Simulation summary

- Si₀.₅Ge₀.₅/Si(111) heterostructure with an interfacial Ge or Si atom replaced by Sn, 1.95×10¹⁴ per cm²: r2SCAN meta-GGA (remark: the alloy is an ordered stand-in) energy relative to the main interface site (in place of Ge, in the interior of Si0.5Ge0.5) 0.04 eV
- Ti₀.₂Si₀.₈O₂ gate dielectric on GaN: r2SCAN with hybrid band edges (remark: a learned potential made the glass) hole barrier 2.388 eV
- hexagonal AlN(10-10)/rhombohedral Ba₃Nb₂O₈(0001) heterojunction: r2SCAN+rVV10 with HSE06 band edges valence offset (film less substrate) 3.53 eV, conduction offset (film less substrate) 2.98 eV
- Ag₀.₅Na₀.₅NbO₃/KNbO₃ grown on SrTiO₃(001): a dielectric-dependent hybrid + spin-orbit coupling (remark: this method failed a lab check: barrier for electrons) electron barrier from the first layer into the second -0.229 eV
- cubic HfO₂(111)/tetragonal YPO₄(100) heterojunction: r2SCAN+rVV10 with HSE06 band edges valence offset (film less substrate) 0.40 eV, conduction offset (film less substrate) -2.04 eV
- bilayer HfTe3: r2SCAN+rVV10 (remark: this method failed a lab check: work of separation) work of separation 0.38 J/m²
- tetragonal InGaAs₂(100) [zincblende (110)]/tetragonal InGaP₂(112) [zincblende (110)] heterojunction, fit 4: r2SCAN+rVV10 with dielectric-dependent hybrid r2SCAN band edges (remark: not checked against measurements) valence offset (film less substrate) 0.55 eV, conduction offset (film less substrate) -0.76 eV
- cubic CoSi₂(111)/tetragonal CuGaSe₂(101) interface: r2SCAN+rVV10 shortest distance across 2.32 Å, interface dipole 0.42 eV